Calculated properties

Crystal & Space group & System & Method & Result \\
\hline
SrAgZn & #129 & constrained to the SrPtZn lattice & optB88-vdW & density of states within about 0.2 eV of the Fermi level 0.559 states/eV per atom \\
Fe3PbSb2 & #187 & - & BEEF-vdW & density of states within about 0.2 eV of the Fermi level 0.831 states/eV per atom; spin polarisation near the Fermi level -40.23 %; largest spin moment on one atom 2.504 μB \\
Ti3CuN & #194 & constrained to the Ti3AuN lattice & HSE & density of states within about 0.2 eV of the Fermi level 0.522 states/eV per atom \\
Ta3InC & #63 & - & GGA-PBEsol & density of states within about 0.2 eV of the Fermi level 0.464 states/eV per atom \\